ScCoNi3As4 (space group Pm) | r²SCAN+rVV10 | ΔHf: -0.50 eV/atom
CrCu4O6Ti (space group Cm) | r²SCAN+U | ΔHf: -1.66 eV/atom
IrMoO6 (space group P21/c) | r2SCAN meta-GGA | ΔHf: -1.27 eV/atom
Ba2O5V2 (space group P4/mmm) | r2SCAN meta-GGA | ΔHf: -2.77 eV/atom
O4PtSc2 (space group Cmce), non-spin-polarized | r2SCAN meta-GGA | ΔHf: -2.80 eV/atom
In3Ti2N5 (space group P3) | r2SCAN meta-GGA | ΔHf: -0.76 eV/atom
Mg4Mn3NiO8 (space group C222) | r²SCAN+U | ΔHf: -2.39 eV/atom
AuBr3Rb (space group C2/m) | r²SCAN+rVV10 | ΔHf: -0.96 eV/atom
ZrFe4Be8 (space group I4/mmm) | r2SCAN meta-GGA | ΔHf: -0.19 eV/atom
ClCuHgP (space group P-1) | r²SCAN+rVV10 | ΔHf: -0.40 eV/atom
Ge3SrW5 (space group Pmm2) | r2SCAN meta-GGA | ΔHf: -0.12 eV/atom
MnFeIn2O6 (space group P21/c) | r2SCAN meta-GGA | ΔHf: -1.80 eV/atom